Calculated properties

W on C's site in 4H-SiC [P63mc] (4H polytype, hexagonal (h) C site, charge +2, W relaxed off the site, like an interstitial beside a vacancy, no free-carrier scattering, 1e20 defects/cm³) was studied in PBEsol (partly with r2SCAN force constants) + T-matrix and Boltzmann transport (remark: the same calculation in r2SCAN missed its lab check on dopants that give free carriers; the defect's scattering is probably a little low; from a small supercell, whose images affect the defect strongly), where its phonon thermal conductivity normal to the c-axis at 300 K equals 79.0 W/mK and its κ_ph(300 K) along c equals 77.6 W/mK.